Computed values

NiCo2Ti (space group P4/mmm) / r2SCAN-L / ΔHf: -0.3 eV atom⁻¹
In2S2Se (space group Imm2) / PBEsol / ΔHf: -0.5 eV atom⁻¹